At the r2SCAN-D4//ωB97X-D3(BJ) level, the ligand-exchange pathway from SiBr(CH3)3 + Al(CH3)3 to Si(CH3)4 + Al(CH3)2Br in the gas phase (remark: not checked against measurements) shows an activation enthalpy ΔH‡ at 298 K for the singlet pathway from isolated reactants of 85.2 kJ/mol.